Relaxed structures from a DFT study of Si on Al's site next to a vacancy of Al in AlAs (F-43m)

They can include metastable forms and reference structures, such as a clean host or a free molecule. Learned potentials proposed many of the starting structures, and made any amorphous part.

A periodic cell (Al126As128Si, charge -1, net moment 1 μB), relaxed in r2SCAN:
255
Lattice="-11.3575 11.3575 11.3575 11.3575 -11.3575 11.3575 11.3575 11.3575 -11.3575" pbc="T T T"
As 12.615 10.083 -10.027
Al 11.441 8.57 -8.571
Al 8.549 11.32 -8.523
As 7.103 7.098 -7.099
As 12.772 7.094 -7.095
As 9.959 9.911 -7.097
As 7.115 12.765 -7.106
Al 11.361 5.682 -5.682
Al 8.528 8.519 -5.682
Al 5.685 11.355 -5.68
As 7.1 4.259 -4.26
As 12.774 4.255 -4.255
As 9.94 7.094 -4.255
As 7.099 9.934 -4.258
As 4.262 12.78 -4.261
Al 5.669 2.841 -2.842
Al 11.353 2.836 -2.838
Al 8.518 5.677 -2.84
Al 14.209 5.667 -2.841
Al 5.676 8.513 -2.842
Al 11.365 8.515 -2.844
Al 2.839 11.359 -2.84
Al 8.518 11.36 -2.841
Al 5.669 14.211 -2.837
As 7.089 1.419 -1.416
As 12.775 1.417 -1.417
As 15.638 4.236 -1.423
As 4.262 4.258 -1.414
As 9.935 4.256 -1.416
As 1.422 7.09 -1.421
As 7.1 7.099 -1.419
As 12.786 7.09 -1.419
As 4.258 9.937 -1.421
As 9.942 9.937 -1.422
As 1.42 12.781 -1.421
As 7.093 12.783 -1.422
As 4.244 15.637 -1.422
As 1.282 1.315 -1.262
Al 2.793 2.777 -0.08
Al 5.646 0.003 0.004
Al 11.351 -0.002 0.002
Al 8.507 2.838 0.001
Al 14.202 2.833 -0.001
Al 0.009 5.662 0.008
Al 5.677 5.674 -0.005
Al 11.359 5.674 -0.001
Al 2.839 8.512 -0.002
Al 8.521 8.518 -0.004
Al 0.002 11.36 0.002
Al 5.676 11.36 -0.003
Al 2.832 14.212 -0.001
As 7.088 -1.418 1.419
As 12.777 -1.419 1.421
As 4.229 1.417 1.418
As 9.934 1.42 1.422
As 15.638 1.414 1.402
As 1.447 4.25 1.404
As 18.483 4.217 1.388
As 7.093 4.26 1.427
As 12.783 4.256 1.42
As -1.416 7.094 1.418
As 4.263 7.1 1.421
As 9.939 7.096 1.42
As 1.421 9.936 1.422
As 7.099 9.939 1.416
As -1.42 12.78 1.42
As 4.255 12.782 1.416
As 1.414 15.633 1.414
As -1.409 1.423 1.455
Al 5.662 -2.84 2.839
Al 11.355 -2.841 2.841
Al 2.779 -0.075 2.773
Al 8.508 -0.003 2.837
Al 14.208 -0.001 2.833
Al 0.049 2.826 2.833
Al 5.656 2.821 2.823
Al 11.356 2.84 2.84
Al 17.055 2.828 2.833
Al 2.84 5.67 2.831
Al 8.515 5.679 2.844
Al 14.201 5.678 2.844
Al -0.002 8.515 2.842
Al 5.681 8.519 2.836
Al 11.363 8.512 2.839
Al -2.841 11.361 2.841
Al 2.839 11.361 2.839
Al 8.521 11.354 2.835
Al 0 14.211 2.832
Al 5.674 14.205 2.833
Al 2.839 17.054 2.837
As 7.098 12.78 4.248
As -1.422 15.63 4.247
As 7.097 -4.258 4.258
As 12.773 -4.262 4.259
As 4.254 -1.414 4.254
As 9.936 -1.418 4.258
As 15.62 -1.422 4.258
As 1.446 1.402 4.259
As 7.093 1.421 4.256
As 12.785 1.422 4.255
As -1.407 4.247 4.251
As 4.261 4.258 4.259
As 9.94 4.263 4.263
As 15.628 4.253 4.253
As 1.424 7.097 4.258
As 7.098 7.111 4.27
As 12.784 7.102 4.266
As -1.424 9.936 4.261
As 4.264 9.938 4.263
As 9.941 9.936 4.255
As -4.263 12.776 4.263
As 1.414 12.78 4.255
As 4.257 15.619 4.256
Al 5.677 -5.676 5.675
Al 11.36 -5.687 5.685
Al 2.843 -2.843 5.666
Al 8.517 -2.84 5.679
Al 14.198 -2.842 5.678
Al 0.002 0.001 5.666
Al 5.673 -0.007 5.671
Al 11.36 0.001 5.676
Al -2.832 2.835 5.675
Al 2.841 2.83 5.674
Al 8.515 2.836 5.674
Al 14.199 2.847 5.681
Al -5.684 5.683 5.684
Al 0.002 5.676 5.677
Al 5.679 5.673 5.677
Al 11.356 5.688 5.687
Al -2.849 8.515 5.68
Al 2.837 8.518 5.679
Al 8.543 8.513 5.685
Al 11.355 11.326 5.711
Al -5.691 11.365 5.694
Al -0.006 11.361 5.678
Al 5.673 11.381 5.669
Al -2.839 14.207 5.67
Al 2.832 14.204 5.671
Al 8.506 14.173 5.701
Al -5.676 17.036 5.676
As 7.102 -7.094 7.098
As 4.261 -4.261 7.101
As 9.939 -4.258 7.096
As 15.611 -4.266 7.098
As 1.423 -1.422 7.094
As 7.1 -1.418 7.099
As 12.778 -1.42 7.098
As -1.415 1.419 7.099
As 4.264 1.418 7.101
As 9.94 1.421 7.097
As -4.258 4.258 7.095
As 1.427 4.262 7.098
As 7.099 4.257 7.098
As 12.781 4.271 7.104
As -7.103 7.105 7.105
As -1.423 7.096 7.097
As 4.271 7.111 7.097
As 9.947 7.111 7.115
As -4.269 9.934 7.103
As 1.415 9.937 7.098
As 7.116 9.975 7.111
As -7.114 12.768 7.117
As -1.426 12.779 7.097
As 4.247 12.777 7.093
As 9.901 12.731 7.163
Al 8.533 -5.683 8.523
Al 14.194 -5.703 8.515
Al 5.683 -2.841 8.518
Al 11.362 -2.844 8.521
Al 2.84 -0.003 8.514
Al 8.52 0 8.519
Al 0.001 2.843 8.517
Al 5.679 2.837 8.519
Al 11.356 2.848 8.518
Al -2.849 5.685 8.521
Al 2.845 5.683 8.519
Al 8.518 5.682 8.514
Al 14.164 5.725 8.539
Al -5.713 8.544 8.542
Al -0.006 8.517 8.52
Al 5.69 8.513 8.539
Si 8.555 11.274 8.54
Al -2.851 11.36 8.52
Al 2.834 11.354 8.52
Al 5.693 14.18 8.491
Al 11.449 -8.591 8.605
Al 11.28 8.61 8.568
Al -8.598 11.447 8.612
As 9.965 -7.104 9.914
As 7.105 -4.262 9.937
As 4.261 -1.421 9.939
As 9.941 -1.42 9.94
As 1.421 1.419 9.937
As 7.099 1.42 9.942
As -1.423 4.262 9.937
As 4.258 4.257 9.94
As 9.941 4.267 9.939
As -4.271 7.107 9.937
As 1.418 7.098 9.939
As 7.102 7.093 9.943
As 12.747 7.162 9.949
As -1.426 9.936 9.94
As 4.257 9.935 9.938
As 7.149 12.714 9.876
As -7.141 9.953 9.952
As 9.974 10.139 10.009
Al 8.592 -8.561 11.319
Al 8.555 8.578 11.274
Al 5.696 -5.693 11.354
Al 2.846 -2.845 11.358
Al 8.521 -2.841 11.361
Al 0.002 -0.002 11.356
Al 5.676 0.001 11.363
Al -2.845 2.844 11.357
Al 2.837 2.837 11.36
Al 8.521 2.847 11.355
Al -5.701 5.702 11.364
Al -0.003 5.677 11.362
Al 5.681 5.677 11.358
Al 11.351 5.716 11.354
Al -2.851 8.517 11.365
Al 2.837 8.513 11.362
Al -8.615 8.62 11.437
Al 5.702 11.325 11.356
As 4.27 -4.271 12.775
As 1.424 -1.422 12.778
As 7.098 -1.421 12.78
As -1.42 1.42 12.775
As 4.253 1.419 12.787
As -4.267 4.268 12.772
As 1.416 4.255 12.783
As 7.103 4.264 12.779
As -7.126 7.125 12.765
As -1.424 7.092 12.784
As 4.258 7.095 12.779
As 9.942 7.15 12.758
As 7.112 9.917 12.771
Al 8.528 -5.7 14.184
Al 5.678 -2.842 14.202
Al 2.831 -0.001 14.214
Al -0.001 2.831 14.207
Al 5.682 2.844 14.199
Al -2.843 5.667 14.209
Al 2.839 5.676 14.201
Al 8.535 5.713 14.169
Al 5.686 8.515 14.194
As 7.102 -4.274 15.608
As 4.256 -1.423 15.625
As 1.403 1.415 15.642
As -1.424 4.238 15.637
As 4.257 4.256 15.619
Al 2.825 -2.822 17.063
Al 2.843 2.836 17.053
As 1.423 -1.405 18.495
As 1.398 4.239 18.455

A periodic cell (Al126As128Si, charge -2), relaxed in r2SCAN:
255
Lattice="-11.3575 11.3575 11.3575 11.3575 -11.3575 11.3575 11.3575 11.3575 -11.3575" pbc="T T T"
Al 11.446 8.595 -8.584
Al 8.596 11.45 -8.573
As 7.105 7.105 -7.102
As 12.768 7.103 -7.101
As 9.945 9.943 -7.129
As 7.101 12.769 -7.094
Al 5.686 5.685 -5.685
Al 11.365 5.688 -5.685
Al 8.541 8.542 -5.704
Al 5.684 11.366 -5.679
As 7.101 4.262 -4.261
As 12.775 4.257 -4.255
As 9.938 7.103 -4.264
As 7.101 9.935 -4.263
As 4.255 12.778 -4.254
Al 5.668 2.845 -2.841
Al 11.355 2.838 -2.838
Al 8.521 5.685 -2.846
Al 14.213 5.664 -2.839
Al 5.68 8.515 -2.846
Al 11.367 8.517 -2.85
Al 2.837 11.36 -2.836
Al 8.52 11.362 -2.85
Al 5.668 14.21 -2.836
As 7.089 1.42 -1.415
As 12.777 1.417 -1.416
As 15.641 4.236 -1.421
As 4.256 4.253 -1.41
As 9.935 4.259 -1.419
As 1.419 7.085 -1.417
As 7.1 7.099 -1.419
As 12.785 7.091 -1.421
As 4.258 9.934 -1.42
As 9.942 9.937 -1.425
As 1.417 12.781 -1.417
As 7.095 12.78 -1.423
As 4.246 15.634 -1.42
As 1.308 1.283 -1.282
Al 2.774 2.767 -0.079
Al 5.642 0.001 0.003
Al 11.353 -0.002 0.004
Al 8.507 2.839 0
Al 14.209 2.832 0.002
Al 0.008 5.642 0.008
Al 5.672 5.672 -0.008
Al 11.36 5.675 -0.001
Al 2.838 8.507 -0.003
Al 8.521 8.518 -0.006
Al 0.002 11.358 0.003
Al 5.676 11.359 -0.004
Al 2.832 14.213 0.002
As -1.283 1.283 1.309
As 1.289 21.413 1.29
As 7.088 -1.419 1.421
As 12.779 -1.419 1.422
As 18.491 -1.409 1.432
As 4.226 1.413 1.416
As 9.933 1.419 1.422
As 15.645 1.416 1.404
As 1.416 4.221 1.417
As 18.465 4.233 1.394
As 7.091 4.259 1.427
As 12.784 4.256 1.419
As -1.418 7.085 1.42
As 4.256 7.091 1.423
As 9.938 7.097 1.42
As 1.421 9.933 1.422
As 7.097 9.937 1.417
As -1.418 12.781 1.418
As 4.256 12.781 1.417
As 1.415 15.636 1.416
Al 5.662 -2.842 2.843
Al 11.357 -2.841 2.843
Al 17.06 -2.822 2.828
Al 2.759 -0.081 2.759
Al 8.507 -0.005 2.839
Al 14.215 0.001 2.831
Al -0.08 2.767 2.775
Al 5.65 2.817 2.82
Al 11.358 2.837 2.838
Al 17.057 2.839 2.845
Al 2.818 5.648 2.819
Al 8.513 5.679 2.843
Al 14.199 5.68 2.845
Al -0.003 8.507 2.839
Al 5.675 8.513 2.835
Al 11.361 8.513 2.842
Al -2.837 11.36 2.838
Al 2.839 11.359 2.84
Al 8.52 11.352 2.838
Al 0.001 14.213 2.833
Al 5.676 14.202 2.837
Al 2.841 17.056 2.841
As 4.248 -1.41 4.249
As 1.416 1.413 4.227
As -1.421 15.634 4.247
As 7.1 -4.261 4.262
As 12.774 -4.263 4.262
As 9.936 -1.421 4.262
As 15.622 -1.42 4.259
As 7.091 1.42 4.256
As 12.786 1.42 4.255
As -1.41 4.253 4.257
As 4.255 4.254 4.255
As 9.939 4.259 4.259
As 15.619 4.258 4.259
As 1.423 7.091 4.257
As 7.096 7.11 4.272
As 12.781 7.102 4.265
As -1.421 9.935 4.259
As 4.264 9.937 4.265
As 9.94 9.937 4.259
As -4.255 12.778 4.256
As 1.416 12.781 4.257
As 7.099 12.778 4.254
As 4.259 15.618 4.259
Al 0.002 0.001 5.643
Al 5.682 -5.681 5.682
Al 11.364 -5.691 5.694
Al 2.843 -2.842 5.663
Al 8.52 -2.846 5.686
Al 14.201 -2.841 5.677
Al 5.668 -0.01 5.669
Al 11.361 0 5.677
Al -2.842 2.845 5.669
Al 2.819 2.817 5.65
Al 8.512 2.835 5.674
Al 14.197 2.847 5.684
Al -5.686 5.685 5.687
Al -0.009 5.672 5.673
Al 5.672 5.669 5.673
Al 11.355 5.683 5.683
Al -2.847 8.515 5.681
Al 2.834 8.513 5.676
Al 8.54 8.514 5.691
Al 11.356 11.326 5.719
Al -5.68 11.366 5.685
Al -0.005 11.359 5.677
Al 5.675 11.377 5.675
Al -2.837 14.21 5.669
Al 2.836 14.202 5.677
Al 8.509 14.168 5.711
As 7.105 -7.098 7.106
As 4.261 -4.261 7.101
As 9.938 -4.266 7.106
As 15.611 -4.267 7.098
As 1.42 -1.419 7.089
As 7.099 -1.419 7.1
As 12.777 -1.422 7.1
As -1.416 1.42 7.09
As 4.256 1.42 7.092
As 9.939 1.421 7.098
As -4.262 4.262 7.102
As 1.426 4.259 7.092
As 7.097 4.258 7.098
As 12.778 4.268 7.105
As -7.103 7.105 7.106
As -1.42 7.099 7.101
As 4.271 7.11 7.097
As 9.948 7.102 7.108
As -4.264 9.935 7.102
As 1.417 9.937 7.098
As 7.119 9.978 7.12
As -7.095 12.769 7.102
As -1.424 12.78 7.096
As 4.253 12.778 7.1
As 9.904 12.728 7.172
Al 8.544 -5.703 8.545
Al 14.193 -5.705 8.518
Al 5.686 -2.846 8.521
Al 11.363 -2.849 8.524
Al 2.838 -0.005 8.508
Al 8.519 -0.002 8.52
Al -0.001 2.839 8.508
Al 5.673 2.835 8.513
Al 11.354 2.849 8.52
Al -2.847 5.685 8.522
Al 2.842 5.679 8.514
Al 8.515 5.686 8.516
Al 14.165 5.722 8.539
Al -5.705 8.542 8.542
Al -0.007 8.519 8.522
Al 5.69 8.514 8.541
Al -2.851 11.362 8.521
Al 2.837 11.352 8.521
Al 5.71 14.169 8.51
Al 11.448 -8.601 8.634
Al 11.283 8.601 8.56
Si 8.56 11.276 8.561
Al -8.574 11.45 8.597
As 9.947 -7.131 9.948
As 7.105 -4.266 9.939
As 4.261 -1.421 9.937
As 9.94 -1.423 9.941
As 1.421 1.419 9.934
As 7.097 1.421 9.94
As -1.42 4.259 9.936
As 4.259 4.259 9.94
As 9.939 4.27 9.94
As -4.265 7.103 9.939
As 1.419 7.097 9.939
As 7.107 7.102 9.949
As 12.756 7.157 9.946
As -7.13 9.943 9.946
As -1.426 9.938 9.943
As 4.259 9.937 9.941
As 7.171 12.728 9.905
As 9.995 10.124 9.996
Al 8.559 8.601 11.284
Al 8.633 -8.601 11.449
Al 5.693 -5.691 11.365
Al 2.843 -2.841 11.358
Al 8.523 -2.849 11.364
Al 0.003 -0.002 11.354
Al 5.676 0 11.362
Al -2.839 2.838 11.356
Al 2.837 2.837 11.359
Al 8.519 2.849 11.355
Al -5.686 5.688 11.366
Al -0.002 5.675 11.361
Al 5.683 5.683 11.355
Al 11.353 5.723 11.354
Al -2.851 8.517 11.368
Al 2.841 8.513 11.362
Al -8.585 8.595 11.447
Al 5.718 11.326 11.357
As 4.262 -4.263 12.775
As 1.421 -1.419 12.78
As 7.099 -1.422 12.778
As -1.417 1.417 12.778
As 4.254 1.42 12.787
As -4.256 4.257 12.776
As 1.418 4.256 12.785
As 7.104 4.268 12.779
As -7.102 7.103 12.769
As -1.422 7.091 12.786
As 4.264 7.102 12.782
As 9.945 7.157 12.757
Al 8.517 -5.705 14.194
Al 5.676 -2.841 14.202
Al 2.831 0.001 14.216
Al 0.001 2.832 14.21
Al 5.683 2.847 14.198
Al -2.84 5.664 14.214
Al 2.844 5.68 14.2
Al 8.538 5.722 14.166
As 7.098 -4.267 15.612
As 4.258 -1.42 15.623
As 1.403 1.416 15.646
As -1.422 4.236 15.642
As 4.258 4.258 15.62
Al 2.827 -2.822 17.061
Al 2.844 2.839 17.058
As 1.431 -1.409 18.491
As 1.394 4.233 18.466
